CaNdSc4O8 [P21/c], (001) slab / r²SCAN / work function Φ 3.35 eV
CaBAsO5 [P21/c] / r²SCAN / magnetic moment 0.00 μB per atom
CsScAu2Sb2 [P63/mmc] / r²SCAN / G 13 GPa / Young modulus 37 GPa
Ni3Sn-type UPt3 / GGA-PBEsol / G 56 GPa / Young modulus 154 GPa
Sc3C2Cl [P-3m1] / r2SCAN+rVV10 / G 76 GPa / Young modulus 185 GPa
Ni2TiSn [Fm-3m] / r²SCAN / compression modulus 173 GPa
K2Sc8S9 [P63/mmc], (0001) slab / r2SCAN+rVV10 / work function Φ 3.16 eV
Mn3N [I4/mmm] / r²SCAN / magnetic moment 0.00 μB per atom